Simulation summary

crystal & case & functional & Hirshfeld magnetic moment of Re [μ_B] & M_tot [μ_B] \\
\hline
single rhenium adatom on suspended monolayer TaS2 (1H polytype) without defects & relaxed adsorption geometry & rev-vdW-DF2 & 0.00 & 0 \\